DFT results

Formula, Space group, Method, Mean interband ε2 from 800 to 2500 nm
AsNb2Zr, #63, r²SCAN, 32
CeFeGe3, #107, r²SCAN, 34
La2PS, #166, r2SCAN+rVV10, 0.50
AgGe3Te4, #6, r2SCAN+rVV10, 32